Co3Ir in Immm was studied in MACE-MPA-0 (machine-learned potential), where its volume equals 12.2 Å³ per atom.